ScBr2I (C2/m), biaxially strained by -2.4% in the (001) plane
functional: rev-vdW-DF2
theoretical lowest direct bandgap: 2.393 eV

In5GaN5As (P3m1)
functional: DFT (r2SCAN)
volume per atom: 16.6 Å3/atom

RbRhS2 (R-3m)
functional: HLE17
CBM effective mass: 0.52 m_0

C9H5N (P-1), under 1 GPa
functional: DFT (LDA)
remark: doubtful
CBM effective mass: 2.29 m_0

CsIF6 (R-3m)
functional: DFT (PBEsol)
remark: doubtful: two programs disagree under PBEsol
absorption edge at α = 10 μm⁻¹: 3.898 eV
refractive index n (λ = 193 nm): 1.507
k (193 nm): 0.582

ordered In0.5Al0.5As0.5Sb0.5 (P2_1/m), at the lattice parameters of InAlPSb
functional: DFT (LDA)
electronic density of states near the Fermi level (within about 0.2 eV): 0.357 states/eV per atom

Ti2Ru (P-3m1)
functional: DFT (r2SCAN)
bulk elastic modulus: 175 GPa

C12H4N2Se2 (P-1)
functional: HSE06+D3(BJ)
theoretical lowest direct bandgap: 1.020 eV